Simulation summary

HSE06 hybrid DFT gives the V_{Ga} defect in beta-Ga2O3 [#12] (charge +1, spin 1, on the Ga site with 4 O at a mean 1.84 Å, about C1 symmetry, nucleus: O with 1 O at 1.31 Å and 1 Ga at 2.17 Å, 6.62 Å from the atom with the most spin) (remark: a lower, rearranged state exists; the state is in doubt) an a_iso(¹⁷O) of -26.0 MHz, a uniaxial hyperfine constant b of the oxygen-17 nucleus (A∥ = a + 2b) of -50.2 MHz, a ¹⁷O quadrupolar coupling constant CQ of 15.9 MHz, an asymmetry parameter η of 0.80, a site spin magnetisation (Voronoi-cell integration) of 0.581 electrons and a Ns↑ − Ns↓ in the atom's PAW sphere of 0.010 electrons. PBEsol on HSE06 geometries predicts that the Nb_{Ga} defect in GaP (charge +1, spin 1/2, about D2d symmetry, nucleus: Ga with 4 P at 2.35 to 2.38 Å, 3.91 Å from the atom with the most spin, mean of 8 alike) has a site spin magnetisation (Voronoi-cell integration) of 0.016 electrons. r2SCAN + T-matrix and Boltzmann transport predicts that Fe on Si's site in 3C-SiC [F-43m] (charge +2, 2 unpaired electrons, no free-carrier scattering, 1e20 defects/cm³) (remark: this method missed its lab check on dopants that give free carriers; the defect's scattering is probably a little low; leaves out scattering by the defect's spin or reorientation) has a mean defect scattering rate of 2 THz phonons of 0.18 ns⁻¹, a mean defect scattering rate of 3 THz phonons of 1.0 ns⁻¹, a mean defect scattering rate of 4 THz phonons of 4.0 ns⁻¹, a mean defect scattering rate of 6 THz phonons of 76 ns⁻¹, a mean defect scattering rate of 8 THz phonons of 130 ns⁻¹ and a mean defect scattering rate of 12 THz phonons of 88 ns⁻¹. r2SCAN meta-GGA predicts that ZrN [#225] ([110] tensile deformation with full transverse and shear relaxation) has a true stress at 1% tensile strain of 3.52 GPa, a true stress at 2.5% tensile strain of 8.59 GPa, a true stress at 5% tensile strain of 16.4 GPa, a true stress at 7.5% tensile strain of 23.2 GPa, a true stress at 10% tensile strain of 29.4 GPa and a true stress at 12.5% tensile strain of 34.3 GPa. ωB97M-V//ωB97X-D3(BJ) predicts that the reactant complex of the gas-phase abstraction Ta(CH3)3Cl2 + H → Ta(CH2)(CH3)2Cl2 + H2 (doublet) (remark: not checked against measurements) has a H(298 K) − ΣH(free reactants, 298 K) of 1.3 kJ mol⁻¹. r2SCAN meta-GGA predicts that the F_{i}–Sn_{Ga} pair in GaN (charge 0, Cs symmetry, local vibrational mode: the 6th highest of 6, in a phonon gap) has a mode kinetic energy fraction on the defect F of 0.50, a mode KE fraction on one Ga (2.00 Å from defect F) of 0.10, a mode KE fraction on one Ga (2.01 Å from defect F) of 0.09, a mode KE fraction on one Sn (2.04 Å from defect F) of 0.03, a fraction of the mode's kinetic energy on one N atom 2.42 Å from the defect F atom of 0.02 and a polar angle θ of the displacement relative to c (defect F) of 24 °. ωB97M-V//ωB97X-D3(BJ) predicts that the gas-phase ion-pair formation e⁻ + Fe(chd)(CO)3 → Fe(CO)3⁻ + chd⁺ + e⁻ (chd: 1,3-cyclohexadiene) (remark: not checked against measurements; the double hybrid and the other functionals disagree; a ground state's spin is unsure) has a thermodynamic energy threshold E_thr at 0 K of 8.93 eV. optB88-vdW//rev-vdW-DF2 gives MoO2Br2/Si-terminated Mo3Si(110) with an I precoverage of 5.9 nm⁻² (A = 1.35 nm²) (remark: the same calculation in rev-vdW-DF2 missed its lab check on clean surfaces; the layer rearranges into a higher form than its reference, and a lower one may exist; it may split as it lands) a shift in adsorption energy vs. the clean surface (positive if weaker) of 2.70 eV. LAK on r2SCAN geometries predicts that an O atom (bonded to 2 Ga and 1 Zn; 2.85 Å from the defect) at an O vacancy (charge 0; the missing O was bonded to 2 Ga and 1 Zn; nearest metals Ga at 1.4 Å, Ga at 1.6 Å, Zn at 2.3 Å, Ga at 2.8 Å and Ga at 3.2 Å) in amorphous Ga-Zn oxide (Ga:Zn = 5:1) (remark: such values missed their lab check; a learned potential made the glass) has a NQCC C_Q for ¹⁷O of 5.13 MHz. r2SCAN+rVV10 predicts that the reaction O-H* + AlBr3 → O-AlBr2* + HBr (first ligand exchange) on hydroxylated monoclinic HfO2(-111), with 2.3 terminal OH and 2.3 bridging OH per nm² (1.31 nm² cell) (remark: this method missed its lab check on barriers; a lower path may exist; other bonds change too; the saddle covers only part of the step; the saddle may be that of another motion) has a forward activation energy Ea (from the initial state) of 1.06 eV, an energy of the activated complex with the isolated reactants taken as zero of -2.17 eV and an overall barrier for reaction and desorption, taken as the largest uphill energy difference from any earlier to any later state of 1.25 eV. HSE06+D3(BJ) gives the oxygen interstitial (O_i) in the vicinity of the monolayer WS2/a-HfO2 interface (0.1 Å into the monolayer WS2 from interface 1, bonded to 1 S at charge 0, bonded to 1 H + 1 Hf at charge -2) (remark: one site in one model; a metastable level; the defect moves or rebonds away from this site; this method missed its lab check) a -1/-2 transition energy above the valence-band top of single-layer WS2 of 0.18 eV, an E_CBM(monolayer WS2) − ε(-1/-2) of 1.89 eV, a Fermi level above the amorphous HfO2 VBM at which charge states -1 and -2 have equal formation energy of 1.43 eV and a CTL (-1/-2) depth below the a-HfO2 CBM of 4.12 eV. harmonic transition-state theory on rev-vdW-DF2 gives the reaction COH* → OH* + C* on Ir(100) (remark: this method missed its lab check on barriers) a log10(kf/s⁻¹) at 200 °C of -1.6, a log10(kf/s⁻¹) at 300 °C of 0.9, a log10(kf/s⁻¹) at 400 °C of 2.6 and a 300 °C reverse rate constant per site at unit coverages, log10(k/s⁻¹) of 0.0.